Calculated properties

| Formula | Case | Theory | Remark | Result |
|---|---|---|---|---|
| surface reaction CH2C(ads) + O(ads) → CHC(ads) + OH(ads) on Mo(321) | - | rev-vdW-DF2 | this method missed its lab check | activation barrier from the separately adsorbed reactants 1.28 eV |
| TiO2 crystallized in the anatase phase | film orientation: (101), biaxial strain: +1%, SG: C2/m, axes: ideal anatase cell, T: 0 K, single domain, constant strain | PBEsol | the same calculation in r2SCAN+rVV10 missed its lab check | permittivity between fields of ±1 MV/cm (normal to the film) 53.2; polarization induced by 1 MV/cm (normal to the film) 4.62 μC/cm²; energy density stored at 1 MV/cm (normal to the film) 2.31 J/cm³ |
| freestanding (001)-oriented ZrO2 thin film 4 cation layers thick, cut from the ferroelectric orthorhombic Pca2_1 phase | P ∥ c, 2 H2O(ads) per face and 1 H⁺ transferred (+ face → − face) per 27 Å² cell | r²SCAN+rVV10 | not checked against measurements; rough, as the bare film leaves this phase | energy change from the bare film (per cell, taking up H2O, negative if favorable) -6.394 eV |
| AlN with 8.33% cation-site Dy doping in the layered-hexagonal (h-BN-type) phase, layers held planar | σ = 0, single SQS configuration, Al44Dy4N48 | r2SCAN | not checked against measurements | lattice constant a 3.352 Å; lattice constant c 4.257 Å |